First-principles data

With HSE06, we obtain for polar orthorhombic (Pca21) HfO2 with In on 12.5% of the cation sites and Nb on 12.5% of the cation sites (fully relaxed, single Hf24In4Nb4O64 SQS) (remark: not checked against measurements) an a-axis lattice constant of 5.263 Å, a b-axis lattice parameter of 5.019 Å and a c-axis length of 5.064 Å.
Calculations on anion-substituted WZ Al0.67Sc0.33N ([P] = 2.08% of anions) (fully relaxed, single Al32Sc16PN47 SQS) with PBEsol (remark: not checked against measurements) yield an a-axis lattice constant of 3.286 Å and a c-axis length of 4.984 Å.